Within PBEsol on r2SCAN+rVV10 geometries, a Pbcn ZrO2 (101) slab in vacuum (7 cation layers) (indices in the a, b, c = 5.0, 5.6, 5.2 Å setting, adsorbate-free) (remark: not checked against measurements) is found to have an energy of the parent bulk crystal relative to the bulk monoclinic (P21/c) phase of 159.5 meV per cation. a free-standing (110) slab of tetragonal (P42/nmc) Hf0.5Zr0.5O2 with 6 cation layers (indexed with a = 3.6 Å, b = 3.6 Å, c = 5.2 Å, alternating Hf/Zr layers, coverage of 2 NH3 per 26 Å² surface cell on each side) was studied in r2SCAN on r2SCAN+rVV10 geometries (remark: not checked against measurements), where its energy of the parent bulk crystal relative to the bulk monoclinic (P21/c) phase equals 114.1 meV per cation. a free-standing (111) slab of cubic (Fm-3m) HfO2 with 4 cation layers (pristine surface, fixed symmetry) was studied in LDA on r2SCAN+rVV10 geometries (remark: not checked against measurements), where its energy of the parent bulk crystal relative to the bulk monoclinic (P21/c) phase equals 166.0 meV per cation.